Computed values

1. GaAlB2As4 (I-4): DFT (r2SCAN) net magnetization 0.00 Bohr magnetons per atom
2. BeGa2GeN4 (Pmn21), temperature: 300: Boltzmann equation in r2SCAN isotropic average of the lattice thermal conductivity tensor at room temperature (Boltzmann transport, r2SCAN meta-GGA) 67.09 W/mK, minimum over directions of the r2SCAN lattice thermal conductivity (LTC) at room temperature 61.3 W/mK, κ_ph anisotropy ratio (max/min, 300 K, r2SCAN-BTE) 1.15, average phonon linewidth-to-frequency ratio at room temperature from the Boltzmann transport equation with r2SCAN 0.29 %, off-diagonal fraction κ_OD/κ_L at room temperature (BTE, r2SCAN) 0.24 %
3. Zr6O5 (Imm2): DFT (r2SCAN) volume 13.9 Å³ per atom
4. Mg49Ge17Bi6Sb4 (F-43m): hybrid DFT (HSE06) formation energy -0.30 eV/atom
5. BaPt3O4 (Pm-3n): DFT (r2SCAN) computed electronic band gap 0.00 eV
6. CrRhF6 (R-3), temperature: 300, mass of: Rh, mass: 27.0: Boltzmann equation in the hybrid HSE06, with Rh's mass set to 27 mean relative phonon linewidth at room temperature (BTE, HSE06, one element's mass changed) 1.19 %, κ_C/(κ_P + κ_C) at room temperature (phonon BTE, HSE06, mass substitution on one element) 1.91 %, Γ_4ph/Γ_total of heat-carrying modes (300 K, BTE, HSE06, modified mass for one element) 7.7 %, phonon mean free path at 50% cumulative lattice thermal conductivity at room temperature (BTE, HSE06, one element's mass changed) 42.9 nm
7. Cs3KBa3Zn4Sn4Te17 (R3m): r2SCAN+rVV10 ρ 4.63 g/cm3, energy relative to the most stable decomposition products 98 meV/atom, cohesive energy (E_coh) 3.09 eV/atom
8. Rb4Zn6Ga4SnSb12 (I-43m), temperature: 600, bands: hse06, carriers: holes, doping: 19: r2SCAN's bands fitted to HSE06's (with spin-orbit coupling) HSE06+SOC band gap of the bands used 1.16 eV